Computed values

Within RPBE, a Heusler Ni2ZnGe(110) slab is found to have a RPBE-calculated carbon adsorption energy ΔE_C* of 3.00 eV, an adsorption energy of CH3 calculated with the RPBE functional of 1.19 eV and a ΔE_C* − ΔE_CH3* from RPBE of 1.81 eV. The (001) face of Ni6IrZn3Ga2 intermetallic (space group No. 1) was studied in RPBE, where its RPBE-calculated carbon adsorption energy ΔE_C* equals 2.35 eV. Within RPBE, the (010) face of protactinium beryllium aluminum carbide PaBeAl3C4 (space group No. 8) is found to have a RPBE-calculated carbon adsorption energy ΔE_C* of 0.43 eV. Within RPBE, the (111) face of palladium mercury boride Pd6Hg2B (space group No. 225) (slab: large) is found to have a RPBE-calculated carbon adsorption energy ΔE_C* of 3.51 eV, an adsorption energy of CH3 calculated with the RPBE functional of 1.06 eV and a ΔE_C* − ΔE_CH3* from RPBE of 2.45 eV.